compound; space group; system; theory; lattice parameter a [Å]; lattice constant b [Å]; unit-cell parameter c [Å]; ⟨dNN⟩ (dopant site, 4-fold coordination) [Å]; change in average atomic volume [%]
Al2 As3 Ga4 P3; Pm; point defect Sn_Al (next to 2 As and 2 P), 1 in every 4 substituted; r2SCAN meta-GGA; 6.872; 3.987; 9.670; 2.598; 2.530